crystal  space group  functional  remark  TaW2B4–TaW2Ga4 mixing energy (Immm endmembers as reference) [meV/atom]
Ta2W4Ga5B3  C2  PET-OMAD-S (machine-learned potential)  doubtful: the cell and its end members may not have kept one structure  251.3
Ta2W4Ga7B  C2  DFT-PBEsol  doubtful: the cell and its end members may not have kept one structure  190.4